First-principles data

## Ti<sub>4</sub>Co (I4/m), (100) facet, 7.0 Å film
LDA results
remark: doubtful: it includes the strain energy of another functional's geometry
surface energy: 2.28 J/m2